First-principles data

Compound	Space group	Theory	Remark	net spin moment [μB/atom]
trigonal Bi2Mg2Ra	P-3m1	r2SCAN+rVV10	-	0.00
rhombohedral I2Mg5O12	R-3	DFT-r2SCAN	-	0.00
orthorhombic Ni2ReSi3Ta3	Amm2	DFT-r2SCAN	the magnetic order is undecided	0.03
hexagonal Fe12SbSn3	P-6m2	DFT-r2SCAN	-	2.01
tetragonal Al5CoSc	P4/mmm	DFT-r2SCAN	-	0.00
tetragonal AuPt	P4/mmm	DFT-r2SCAN	-	0.00
K2SiS3	C2/m	r2SCAN+rVV10	-	0.00
monoclinic HfMn5Rh6	C2/m	DFT-r2SCAN	-	1.85
cubic Ir4ScYb	F-43m	DFT-r2SCAN	-	0.05
rhombohedral In4Pt5Th2	R3m	DFT-r2SCAN	-	0.00
Lu3H2O3F	P3m1	r2SCAN+rVV10	-	0.00
tetragonal IrPbPdPt7	I4/mmm	DFT-r2SCAN	-	0.00
triclinic Ca3Ge4Sc7Si4	P1	DFT-PBE	-	0.00
brownmillerite AlCa2FeO5	-	r2SCAN+U	-	0.00
cubic O6Sr2TaV	Fm-3m	DFT-r2SCAN	-	0.00
hexagonal Al3BSi2Y3	P-62m	DFT-r2SCAN	-	0.00